DFT results

At the rev-vdW-DF2 level, Ta2VCN2 [Amm2, No. 38] shows a density of states within about 0.2 eV of the Fermi level of 0.207 states/eV per atom.